Simulation summary

LiI (I4/mmm) | GW (G0W0@PBE) | computed smallest valence-to-conduction band gap at the same k-point 6.157 eV [expt.: LiI (rock salt, Fm-3m): band gap = 6.1 eV (mostly low-temperature values)]
monoclinic ZnMg$_5$O$_6$ (C2/m), (001)-plane biaxial strain: +1% | PBE (remark: doubtful) | harmonic average of the effective mass of holes over crystal directions 1.624 m_0
beta-Li$_3$Sb, (111)-plane biaxial strain: +2.4% | GLLB-SC | harmonic average of the effective mass of holes over crystal directions 0.318 m_0
orthorhombic Zn$_4$Pt$_6$Co$_2$Si$_3$ (Cmcm) | PBE | net magnetic moment μ 0.20 μB/atom
monoclinic TaScO$_4$ (P2$_1$) | LDA | computed smallest valence-to-conduction band gap at the same k-point 3.121 eV
tetragonal ZnCdMg$_2$O$_4$ (P4mm) | rev-vdW-DF2 | density ρ 5.082 g/cm3 | average nearest-neighbor distance 2.049 Å | a 3.921 Å | unit cell dimension c 6.171 Å | average Zn-site bond length (4 nearest neighbors) 1.983 Å
tetragonal GaH$_2$F (P4/mmm) | PW91 | density of states within about 0.2 eV of the Fermi energy 0.066 states/eV per atom | Voigt–Reuss–Hill shear modulus 38.95 GPa | E$_{VRH}$ 96.78 GPa | second-order elastic constant C$_{11}$ 137.8 GPa | second-order elastic constant C$_{12}$ 11.19 GPa | second-order elastic constant C$_{13}$ 6.81 GPa
trigonal CaMg$_2$AsBi (P3m1) | HSE06 | computed smallest valence-to-conduction band gap at the same k-point 1.199 eV
SrBiO2I (Cmcm), -0.5% uniaxial strain along [100] | PBEsol (remark: without LO-TO splitting) | maximum zone-center phonon frequency (no LO-TO splitting) 523 cm⁻¹
rhombohedral Mg$_2$PBr (R$\bar{3}$m) | MACE-MPA-0 (machine-learned potential) | lowest zone-centre optic mode frequency (negative when imaginary) -44.28 cm⁻¹
trigonal AlGaSeS (P3m1), (0001) plane strained biaxially by +2.4%, remaining dimensions unchanged | r2SCAN+D3(BJ) | elastic strain energy 10.94 meV/atom | average in-plane stress (tensile positive) 3.078 GPa
tetragonal Hf$_2$SrBaO$_6$ (P4/mmm) | PET-OMAD-S (machine-learned potential) | atomic volume 14.0 Å³/atom